DFT results

Formula	Symmetry	Case	Method	net magnetization [Bohr magnetons per atom]
VFeP$_{2}$S$_{6}$	C2, No. 5	+2% biaxial strain in the (001) plane	rVV10	0.10